Computed values

Si(001)-(2×1)-H surface with SB steps (rebonded), reaction SiCl4(g) + H* → SiCl3* + HCl(g) (exchange with a surface group; the two bonds swap partners) at a surface Si atom that is rebonded to a step, 4.73 nm² surface cell
functional: transition-state theory on HSE06-D3(BJ)//r²SCAN+rVV10
remark: not checked against measurements; a lower path may exist
log10 of the rate constant in s⁻¹ from the adsorbed state at 800 °C: 4.4
log10 of the rate constant in s⁻¹ from the adsorbed state at 1000 °C: 5.8